Simulation summary

Task: estimate the r2SCAN+rVV10 result for AgCoCl2 (P-3m1).
Answer: ρ_calc 5.43 g/cc, energy above the convex hull of competing phases 287 meV per atom and cohesive energy per atom 3.21 eV atom⁻¹